DFT results

BaVAsO6 in P312, No. 149 was studied in hybrid DFT (HSE06), where its computed VBM–CBM gap equals 2.93 eV.
Within hybrid DFT (HSE06), Cu2MgSiTe3S in Cm is found to have a computed VBM–CBM gap of 1.72 eV.
Within DFT (r2SCAN), V4FeRu in P4/mmm, No. 123 is found to have a computed VBM–CBM gap of 0.00 eV.
AcVO4 in I41/amd was studied in hybrid DFT (HSE06), where its computed VBM–CBM gap equals 4.67 eV.